DFT results

- C₈H₁₂N₄ (P1̄): HSE06+D3 (remark: doubtful) hole mass (harmonic mean over directions) 8.273 m_e
- BiScPb₂O₆ (R3̄), +1.5% uniaxial strain along [0001]: mBJ hole mass (harmonic mean over directions) 1.421 m_e
- POF (P2₁), +3.6% uniaxial strain along [001]: rVV10 (remark: doubtful) hole mass (harmonic mean over directions) 1.237 m_e
- LaSn2NbO6 (R-3): DFT-PBEsol hole mass (harmonic mean over directions) 0.649 m_e
- C4H5BrN2O (P-1), at 3 GPa: DFT (LDA) hole mass (harmonic mean over directions) 2.392 m_e
- ZnMg₃Cd₄S₂Te₆ (Cm), +4.5% shear strain between [010] and [100]: DFT (r2SCAN) hole mass (harmonic mean over directions) 0.377 m_e, energy relative to the unstrained cell 2.530 meV/atom, shear stress 0.579 GPa
- zinc-blende InP (F4̄3m), +6.75% shear strain between [001] and [110]: PBEsol+D3 hole mass (harmonic mean over directions) 0.131 m_e, energy relative to the unstrained cell 15.32 meV/atom, shear stress 2.867 GPa; vs measured: unstrained InP (F-43m): hole mass 0.6 m_e (298 K, density-of-states)
- ZnPbTe₂ (I4̄2d): DFT (r2SCAN) hole mass (harmonic mean over directions) 0.572 m_e
- PbS (Cmcm), at 6 GPa: rev-vdW-DF2 hole mass (harmonic mean over directions) 0.170 m_e, median energy of the optical transitions 2.944 eV; vs measured: PbS (halite, Fm-3m) at ambient pressure: hole mass 0.1 m_e (density-of-states)
- HfSrSb₂O₈ (P3̄m1): DFT-PBEsol (remark: doubtful) hole mass (harmonic mean over directions) 3.444 m_e
- C₁₇H₂₂B₁₀ (P1̄), at 1 GPa: HSE06+D3 (remark: doubtful) hole mass (harmonic mean over directions) 3.693 m_e
- cubic HfPbO₃ (Pm3̄m): DFT (LDA) hole mass (harmonic mean over directions) 0.448 m_e
- GeSiO4 (Fdd2): GLLB-SC hole mass (harmonic mean over directions) 2.412 m_e
- C₃Cl₃N₃ (C2/c): r²SCAN+D3(BJ) hole mass (harmonic mean over directions) 1.571 m_e
- CH4N2Te (Pnma): HSE06+D3 (remark: doubtful) hole mass (harmonic mean over directions) 2.461 m_e
- MgHgZn2Te4 (Ama2): DFT (LDA) hole mass (harmonic mean over directions) 0.143 m_e
- AlLu₃Te₆ (R3̄): DFT (r2SCAN) hole mass (harmonic mean over directions) 0.259 m_e
- C₁₈H₁₀Cl₂N₂ (P2₁/c): rVV10 hole mass (harmonic mean over directions) 3.177 m_e
- ZrSiS₄ (I4₁/a): DFT (r2SCAN) hole mass (harmonic mean over directions) 0.586 m_e
- Na₅H₄F (R3̄m), +1% biaxial strain in the (0001) plane, other dimensions held: mBJ hole mass (harmonic mean over directions) 4.945 m_e
- C20H14N4 (P-1): r²SCAN+D3(BJ) (remark: doubtful) hole mass (harmonic mean over directions) 2.355 m_e
- MnCsBr₃ (P6₃/mmc): HISS (remark: not the ground state; doubtful) hole mass (harmonic mean over directions) 0.947 m_e
- BiSr₂RbO₅ (Immm): LAK (remark: doubtful) hole mass (harmonic mean over directions) 2.653 m_e
- Li₂C₂N₂SeS (P1), P1 order with 67% unlike pairs: EV93 hole mass (harmonic mean over directions) 1.724 m_e
- monoclinic BiSrO₃: optB88-vdW (remark: doubtful) hole mass (harmonic mean over directions) 0.962 m_e
- NaB₆C (Amm2), +3% biaxial strain in the (001) plane, other dimensions held: DFT (r2SCAN) (remark: doubtful) hole mass (harmonic mean over directions) 0.563 m_e
- SnSi₃O₈ (Immm): LAK hole mass (harmonic mean over directions) 1.395 m_e
- Ruddlesden-Popper SnBa₂O₄ (I4/mmm), at 3 GPa: WC hole mass (harmonic mean over directions) 1.656 m_e
- cubic perovskite TaKO₃: SCAN+rVV10 (remark: doubtful) hole mass (harmonic mean over directions) 1.458 m_e
- Na₃TeF (Pm3̄m), +0.5% biaxial strain in the (001) plane: DFT-PBEsol (remark: doubtful) hole mass (harmonic mean over directions) 0.774 m_e
- BiNa₂SbO₄ (C2): DFT-PBEsol hole mass (harmonic mean over directions) 0.925 m_e
- C₁₃H₁₀N₄Se₅ (C2): HLE16 (remark: doubtful: the cells may differ in a second way, such as a distortion that only some of them made, so their differences needn't come from the stated change) hole mass (harmonic mean over directions) 1.492 m_e